a regular Si-O bond near the interface of HfSiO4 on Si(001), 0.1 Å into the Si from interface 1, the upper (001) face of Si against HfSiO4, total charge 0, reaction: among the atoms of Si-O + H2O, a step that breaks O-H and forms Si-O and O-H by r2SCAN + harmonic transition-state theory (remark: one path at one site in one model; a more direct path may be much lower; only H's modes are counted; no tunnelling; not checked against measurements) => KIE (k_H/k_D) of the forward reaction at 125 °C 1.4, KIE (k_H/k_D) of the forward reaction at 400 °C 1.4, reverse-rate isotope ratio, H over D, at T = 125 °C 1.3, reverse-rate isotope ratio, H over D, at T = 400 °C 1.3
SiO2 on strained Si0.75Ge0.25(001), lattice-matched in-plane to Si, Si dangling bond (backed by two Si and one Ge, a model of the Pb1 centre) near the interface, 1.0 Å into the Si0.75Ge0.25 from interface 1, total charge 0, reaction: Si-H + HCl → Si-Cl + H2 by r2SCAN + harmonic transition-state theory (remark: one path at one site in one model; only H's modes are counted; no tunnelling; not checked against measurements) => KIE (k_H/k_D) of the forward reaction at 125 °C 1.8, KIE (k_H/k_D) of the forward reaction at 400 °C 1.6, reverse-rate isotope ratio, H over D, at T = 125 °C 1.9, reverse-rate isotope ratio, H over D, at T = 400 °C 1.8